DFT results

a-GeSe2, reaction Ge-Se + HCl → Ge-Cl + H-Se of one molecule with one Ge-Se bond, IS, molecule beside a single 2.44 Å bond chosen for low ETS, 2 Se around the attacked Ge and 2 Ge around the leaving Se, whose other bond lies at 94° to this one by r2SCAN+rVV10 (remark: a learned potential made the glass) → Ge(attacked)–Se(leaving) distance 2.49 Å, Ge–Cl distance (attacked atom to the molecule's Cl) 4.48 Å, d(Cl_molecule–H_transferred) 1.33 Å, r(leaving Se···transferred H) 2.11 Å